DFT results

| Compound | Symmetry | Method | Remark | Density of states within about 0.4 eV of the Fermi level [states/eV per atom] |
|---|---|---|---|---|
| IrO$_{4}$Ti | I4$_{1}$md, No. 109 | LDA | doubtful: the average over energy may be far from the value at the Fermi level itself, and can even change the other way | 0.433 |